Q: What does r2SCAN give for Sc₆RhIr₅ (Cmmm)?
A: The ΔHf is -1.12 eV/atom.

Task: estimate the r2SCAN result for ScZr₆In (P4/mmm).
Answer: ΔHf -0.11 eV/atom

Task: estimate the r²SCAN+rVV10 result for Li₂AcPuSe₄ (P2/m).
Answer: ΔHf -1.82 eV/atom

Task: estimate the r²SCAN+U result for CsGaUBr₆ (P3̄1c).
Answer: ΔHf -1.50 eV/atom

Q: What does r2SCAN give for CaLa₃Al₈ (R3m)?
A: The ΔHf is -0.49 eV/atom.

Task: estimate the r2SCAN result for Sc₂AgZn₃ (Pmm2).
Answer: ΔHf -0.34 eV/atom

Task: estimate the r²SCAN+U result for Mn₆(P₃O₁₀)(P₂O₇)₂ (P2₁/m).
Answer: ΔHf -2.43 eV/atom

Q: What does r2SCAN give for BaMg₂Ag₄Zn (R3̄m)?
A: The ΔHf is -0.13 eV/atom.

Q: What does r2SCAN give for ScRh₄ZnAl₂ (P4/mmm)?
A: The ΔHf is -1.02 eV/atom.

Q: What does r²SCAN+rVV10 give for C₃H₇N₅O₆ (P1̄)?
A: The ΔHf is -0.55 eV/atom.

Q: What does r²SCAN+rVV10 give for Rb₂Bi₂NpS₆ (C2/m)?
A: The ΔHf is -1.20 eV/atom.

Q: What does r²SCAN+rVV10 give for TlPHSe3 (C2/m)?
A: The ΔHf is -0.20 eV/atom.

Task: estimate the r2SCAN result for Sc₇Hf (Fm3̄m).
Answer: ΔHf 0.11 eV/atom

Task: estimate the r2SCAN result for HgSc(CO3)2 (P-1).
Answer: ΔHf -1.88 eV/atom

Task: estimate the r2SCAN result for SmPdHg (P-62m).
Answer: ΔHf -0.78 eV/atom

Q: What does r2SCAN give for Pd₄AuZn₅ (P4/mmm)?
A: The ΔHf is -0.52 eV/atom.

Task: estimate the r²SCAN+U result for MgNiRhO₄ (Imma).
Answer: ΔHf -1.63 eV/atom

Q: What does r2SCAN give for Fe₆Ge₅ (C2/m)?
A: The ΔHf is 0.05 eV/atom.

Task: estimate the r2SCAN result for SrPd₂ZnGa (I4̄m2).
Answer: ΔHf -0.63 eV/atom

Q: What does r²SCAN+U give for K₃Cu₂MnCl₉ (P3̄m1)?
A: The ΔHf is -1.51 eV/atom.

Task: estimate the r2SCAN result for KPtGe2 (Cmcm).
Answer: ΔHf -0.39 eV/atom

Q: What does r²SCAN+rVV10 give for Cs₂Hg₃Br₈ (C2/m)?
A: The ΔHf is -1.00 eV/atom.

Task: estimate the r²SCAN+rVV10 result for C11H16N6O6 (P-1).
Answer: ΔHf -0.49 eV/atom

Q: What does r2SCAN give for Cu3SiSe2S2 (C2)?
A: The ΔHf is -0.44 eV/atom.

Q: What does r2SCAN give for δ-ZnAu₂(CN)₄?
A: The ΔHf is 0.22 eV/atom.

Q: What does r²SCAN+rVV10 give for C₁₂H₁₂Cl₂CuN₄O₁₀ (P1̄)?
A: The ΔHf is -0.22 eV/atom.

Task: estimate the r²SCAN+rVV10 result for YHfSb (P4/nmm).
Answer: ΔHf -0.87 eV/atom

Q: What does r2SCAN give for KAmPO₄ (Pnma)?
A: The ΔHf is -2.74 eV/atom.

Task: estimate the r2SCAN result for Ho₂Au₅F₂₁ (P1̄).
Answer: ΔHf -2.14 eV/atom

Task: estimate the r2SCAN result for FeNi₃Pt₄ (I4/mmm).
Answer: ΔHf -0.22 eV/atom

Q: What does r²SCAN+rVV10 give for C₆H₈O₄ (P1)?
A: The ΔHf is -0.47 eV/atom.

Q: What does r²SCAN+rVV10 give for C₁₅H₁₄N₂O (P2₁)?
A: The ΔHf is -0.10 eV/atom.